We ran r2SCAN+rVV10 on polar orthorhombic (Pca21) HfO2 with Ho on 12.5% of the cation sites and compensating vacancies on 3.12% of the O sites (stress-free, one quasi-random Hf28Ho4O62 cell) and found that its Ho effective coordination number is 6.8, its mean bond length around Ho is 2.286 Å, its Hf effective coordination number is 6.5, its mean bond length around Hf is 2.124 Å, its O effective coordination number is 3.4 and its mean bond length around O is 2.137 Å.